Computed values

Crystal, Space group, System, Functional, Remark, Result
orthorhombic ordered Hg0.5Cd0.5S, #33, -, perturbation theory (r2SCAN), -, high-frequency dielectric constant used as input to AMSET 7.0
HgIn2S4, Fd-3m, -, "HSE06 with spin-orbit coupling where it matters, over all directions", -, average electron effective mass 0.11 m_e
tetragonal Zn3Ba2As2O2, #139, -, r2SCAN, -, average volume per atom 19 Å³/atom
trigonal ordered Mg0.5Hg0.5Se0.5S0.5, #156, -, r2SCAN+rVV10, -, mass per unit volume 5.43 g cm⁻³; energy relative to competing phases 99 meV per atom; atomisation energy per atom 2.96 eV/atom
hexagonal InHf2N, #194, temperature: 300, Boltzmann equation in PBEsol, -, "PBEsol-BTE average phonon linewidth normalized by frequency at room temperature 0.45 %; relative contribution of phonon coherences to the lattice thermal conductivity at room temperature (BTE, PBEsol) 0.40 %"
tetragonal Sc2Ba3O7, #139, -, r2SCAN, the magnetic order is undecided, magnetic moment per atom 0.2 μB/atom
orthorhombic Ni3As2O8, #64, -, "r2SCAN+U with the gap of HSE06, with independent particles", -, extinction coefficient k of the film at 248 nm 0.05; n_film(248 nm) 2.37
tetragonal Sn2MnO6, #136, -, HSE06, -, theoretical bandgap 2.5 eV